orthorhombic CrAs2 (chromium diarsenide) (#36) by PET-OMat-S (machine-learned potential) → average volume per atom 15.4 Å³ per atom
trigonal Pd2AuSnSb (#156), Ga-on-Sn substitution (Ga_Sn), sublattice concentration 1/6 by HSE12s → DOS within ~0.4 eV of E_F 0.283 states/eV per atom
monoclinic Ba3Ag4In2 (#12) by r2SCAN → avg. distance from Ag to its 4 NNs 3.040 Å
orthorhombic Li2MgBr4 (#65), I-on-Br substitution (I_Br) (5-fold site), with 12.5% iodine by LDA → computed maximum bandgap in the neighbourhood of the Fermi energy 3.925 eV, computed E_gap (HOMO-LUMO) 3.925 eV
InGa14Al9N15P9 (P31m) by LDA → DOS within ~0.4 eV of E_F 0.076 states/eV per atom
monoclinic NbSeBr3 (#13) by HSEsol → computed maximum bandgap in the neighbourhood of the Fermi energy 1.666 eV, computed E_gap (HOMO-LUMO) 1.666 eV
triclinic Co2NiCu3Al6 (#1), Li-on-Cu substitution (Li_Cu) (site 2 of 3), sublattice concentration 1/9 by PBEsol (remark: doubtful) → total magnetization of the cell 0.327 μ_B
ilmenite-type nickel titanate, Pt-on-Ni substitution (Pt_Ni), sublattice concentration 1/8 by r²SCAN+rVV10 (remark: not the ground state; doubtful: it includes the strain energy of another functional's geometry) → ΔE_sub 3.97 eV